Compound  System  Method  Remark  Result
an O vacancy with 2 N in place of 2 O beside it near the interface of amorphous HfO2 on monolayer MoS2  1.1 Å into the amorphous HfO2 from interface 1  HISS  one site in one model; one charge is only metastable; involves a charge at which two N have bonded as N2 or its anion; the defect moves or rebonds away from this site; includes a wider rearrangement of the stack; the same calculation in HSE06 missed its lab check  Fermi level at the +3/+2 charge-state crossover, relative to the monolayer MoS2 VBM 2.63 eV; Fermi level at the +2/+1 charge-state crossover, relative to the monolayer MoS2 VBM 2.45 eV
single B atom inserted into amorphous Ti37Al27C36  mean over cells, without zero-point energy  PBEsol on rescaled r²SCAN geometries  not checked against measurements; a most stable site has a host atom moved to another place, and a lower one may have been missed; for H in metallic glasses such barriers are mostly above the measured ones; a learned potential made the glass  activation energy for diffusion 2.44 eV